We ran ωB97M-V//ωB97X-D3(BJ) on the gas-phase dissociative electron attachment e⁻ + CF3CF2CH3 → CF3CF2CH2⁻ (much stretched) + H (parent molecule: 1,1,1,2,2-pentafluoropropane) (remark: not checked against measurements) and found that its 0 K thermochemical limit for the reaction is 2.73 eV.

When the gas-phase ion-pair formation e⁻ + ZrH2 → ZrH⁺ + H⁻ + e⁻ is calculated with CCSD(T)//ωB97X-D3(BJ) (remark: not checked against measurements), the 0 K thermochemical limit for the reaction is 8.91 eV.